{"compound": "C6H6 on Mo(111)", "method": "r2SCAN+rVV10//rev-vdW-DF2", "remark": "the same calculation in rev-vdW-DF2 missed its lab check on binding energies", "Gibbs free energy change on adsorption (harmonic) at 200 °C and 10 Pa [eV]": -1.13, "Gibbs free energy change on adsorption (harmonic) at 300 °C and 10 Pa [eV]": -0.88, "Gibbs free energy change on adsorption (harmonic) at 400 °C and 10 Pa [eV]": -0.63}
{"compound": "Hdmpd adsorbed on Ru(10-15)", "system": "Hdmpd: 2,4-dimethyl-1,3-pentadiene", "method": "rev-vdW-DF2", "remark": "this method missed its lab check on binding energies", "Gibbs free energy change on adsorption (harmonic) at 200 °C and 10 Pa [eV]": -1.81, "Gibbs free energy change on adsorption (harmonic) at 300 °C and 10 Pa [eV]": -1.51, "Gibbs free energy change on adsorption (harmonic) at 400 °C and 10 Pa [eV]": -1.21}